DFT results

## baddeleyite (ZrO2), (Mg_Zr + C_O) complex, charge -1, spin 1/2, on the O site with 3 Zr at a mean 2.09 Å, about C1 symmetry, nucleus: Zr with 6 O at 2.05 to 2.29 Å and 1 C at 2.61 Å, 2.61 Å from the atom with the most spin
DD-PBE0 on HSE06 geometries results
remark: this charge is never the stable one; the isotropic part lacks core polarization
axial ⁹¹Zr hyperfine coupling b (A∥ = a + 2b): -9.39 MHz

## ordered Hf0.5Zr0.5O2 (space group Pc), (Y_Hf + La_Hf) complex, polar orthorhombic phase, Hf and Zr in alternate (001) planes, charge -1, spin 1/2, about C1 symmetry, nucleus: Zr with 7 O at 2.04 to 2.30 Å, 4.04 Å from the atom with the most spin
DFT-HSE06 results
remark: this charge is never the stable one; the isotropic part lacks core polarization
axial ⁹¹Zr hyperfine coupling b (A∥ = a + 2b): -5.30 MHz